Computed values

r2SCAN molecular dynamics gives the recoil ejection of CuH from the surface of initially adsorbate-free Cu(110) slab with H added at an areal density of 1.4 nm⁻² (kick along the outward normal to the group CuH as a whole with ligands that it shared with its neighbours, which has 7 Cu-Cu and 2 H-Cu bonds to the surface and whose Cu lies 0.51 Å below the highest atom, 0.72 nm² cell at 0 K) (remark: not checked against measurements) an estimated outward kinetic energy E<sub>k</sub> retained by CuH after ejection by a recoil of 4.787 eV of 0.20 eV, an estimated outward kinetic energy E<sub>k</sub> retained by CuH after ejection by a recoil of 5.348 eV of 0.88 eV and an estimated outward kinetic energy E<sub>k</sub> retained by CuH after ejection by a recoil of 6.305 eV of 1.94 eV.